compound & symmetry & system & theory & specific surface energy [J/m²] \\
\hline
Zr$_2$TaSiC$_4$(11$\bar{2}$0) slab & P3m1, No. 156 & 8.5 Å thick film & PET-MAD-S 1.6 (machine-learned potential) & 1.73 \\